* triclinic I8Br3Cl (P1, no. 1): HSE06+D3(BJ) ΔEf -0.5 eV atom⁻¹
* In3GaN2As2 (Cmm2): DFT-HSE06 ΔEf 0.0 eV atom⁻¹
* rhombohedral MnPtO3 (R-3, no. 148): vdW-DF2 (remark: doubtful: it includes the strain energy of another functional's geometry) ΔEf -1.3 eV atom⁻¹
* tetragonal TiAu2 (P4/nmm, no. 129): PET-MAD-S 1.6 (machine-learned potential) ΔEf -0.3 eV atom⁻¹
* triclinic Sr2In2Si2PN5 (P1, no. 1): DFT (LDA) (remark: doubtful: it includes the strain energy of another functional's geometry) ΔEf -0.9 eV atom⁻¹
* orthorhombic InGaAs2O8 (Immm, no. 71): DFT-PBEsol ΔEf -1.4 eV atom⁻¹
* cubic Ba2FeAgO6 (Fm-3m, no. 225): DFT-PBEsol (remark: not the ground state) ΔEf -1.6 eV atom⁻¹
* trigonal RaAlO6I (P312, no. 149): r²SCAN+D4 ΔEf -2.0 eV atom⁻¹
* Mg2HgPb (Fm-3m): PET-MAD-S 1.6 (machine-learned potential) ΔEf -0.1 eV atom⁻¹
* tetragonal LaMoGeN (P4/nmm, no. 129): DFT-r2SCAN ΔEf -0.8 eV atom⁻¹
* orthorhombic Rb3AgO2 (Ibam, no. 72): rev-vdW-DF2 (remark: doubtful: it includes the strain energy of another functional's geometry) ΔEf -1.0 eV atom⁻¹
* CaMgAu2Al (I-4m2): DFT-HSE06 (remark: doubtful: it includes the strain energy of another functional's geometry) ΔEf -0.6 eV atom⁻¹
* tetragonal SrCaGa (P4/nmm, no. 129): DFT-PBEsol ΔEf -0.3 eV atom⁻¹
* orthorhombic LiAgCu (Imm2, no. 44): DFT-PBEsol ΔEf 0.0 eV atom⁻¹
* tetragonal Ti3Cu2Al (P4/mmm, no. 123): rSCAN (remark: doubtful: it includes the strain energy of another functional's geometry) ΔEf -0.2 eV atom⁻¹
* monoclinic Pb5STe4 (C2/m, no. 12): SevenNet-l3i5 (machine-learned potential) ΔEf -0.4 eV atom⁻¹
* cubic Au3In (Pm-3m, no. 221): r²SCAN+SOC (remark: doubtful: it includes the strain energy of another functional's geometry) ΔEf -0.1 eV atom⁻¹
* tetragonal Mg2GeSiSb4 (I-4, no. 82): DFT (LDA) (remark: doubtful: it includes the strain energy of another functional's geometry) ΔEf 0.0 eV atom⁻¹
* Cd5PbS4Se2 (P3m1): PET-OMAD-S+D3(BJ) (machine-learned potential) ΔEf -0.5 eV atom⁻¹
* cubic CdMgPtSb (F-43m, no. 216): r²SCAN+SOC ΔEf -0.1 eV atom⁻¹
* monoclinic Ca4PAsBr2 (P2/m, no. 10): DFT-r2SCAN ΔEf -1.8 eV atom⁻¹
* In5AlSb3As3 (P3m1): DFT-HSE06 ΔEf -0.3 eV atom⁻¹
* orthorhombic InSbS3 (Pnma, no. 62): AM05 (remark: doubtful: it includes the strain energy of another functional's geometry) ΔEf -0.4 eV atom⁻¹
* Mg4As2O (I4/mmm): MACE-MPA-0 (machine-learned potential) ΔEf -1.2 eV atom⁻¹
* hexagonal Sr2CuAgP2 (P-6m2, no. 187): DFT (LDA) (remark: doubtful: it includes the strain energy of another functional's geometry) ΔEf -0.8 eV atom⁻¹
* Rb2MgSiS4 (I-42m): r²SCAN+D3(BJ)-ATM+SOC ΔEf -1.4 eV atom⁻¹
* tetragonal Na2AsH (I4mm, no. 107): DFT (LDA) ΔEf -0.4 eV atom⁻¹
* tetragonal Ca3Ag2Ge (P4/mmm, no. 123): DFT-HSE06 ΔEf -0.4 eV atom⁻¹
* monoclinic GaBr2I (C2/m, no. 12): DFT-r2SCAN (remark: doubtful: it includes the strain energy of another functional's geometry) ΔEf -0.4 eV atom⁻¹
* orthorhombic InGa5NPBi4 (Pmm2, no. 25): optB88-vdW (remark: doubtful: it includes the strain energy of another functional's geometry) ΔEf 0.0 eV atom⁻¹
* Ba2AuSb (Fm-3m): PBEsol+D3(BJ) ΔEf -0.9 eV atom⁻¹
* monoclinic Lu4N2O3 (C2/m, no. 12): OFR2 (remark: doubtful: it includes the strain energy of another functional's geometry) ΔEf -2.7 eV atom⁻¹